Simulation summary

At the vdW-DF2 level, a (0 1 0) slab of monoclinic ordered Sn₀.₅Ge₀.₅S (space group Cm) (slab thickness = 4.0 Å) shows an ionization potential of 4.98 eV.